Computed values

r2SCAN+rVV10 gives the (101) surface of Sr2Pt2In in C2/c a work function of 3.16 eV.